trigonal RbNaPbF6 (#149) / r2SCAN, for one domain at 0 K / unsigned longitudinal piezoelectric modulus d in the c direction: 0.0 pC/N